Calculated properties

Calculations on KLiCu₂Cl₄ in I222, #23 with HSE06 hybrid DFT yield a length of lattice vector a of 6.475 Å, a unit-cell parameter b of 7.601 Å and a c-axis length of 8.197 Å.

Calculations on a substitutional Si impurity at the Ga site in PdGaO₂ in P6₃/mmc, #194 (with 12.5% silicon) with r2SCAN meta-GGA yield a length of lattice vector a of 2.916 Å, a c-axis length of 12.16 Å, an avg. dopant–NN distance (6 neighbors) of 1.819 Å and a relative change in volume per atom of -1.350 %.

Calculations on a substitutional Ge impurity at the Si site in diiron silicide in P3̄m1, #164 (1-in-12 replacement) with DFT (PBEsol) yield a length of lattice vector a of 3.892 Å, a c-axis length of 4.787 Å, an avg. dopant–NN distance (8 neighbors) of 2.409 Å and a relative change in volume per atom of 0.666 %.

Calculations on Ta₁₂Cr in R3̄m, #166 with r2SCAN meta-GGA yield a length of lattice vector a of 5.421 Å, a c-axis length of 27.70 Å, a ρ_calc of 15.71 g/cm3, a nearest-neighbor distance averaged over all atoms of 2.673 Å and a shortest interatomic distance of 2.538 Å.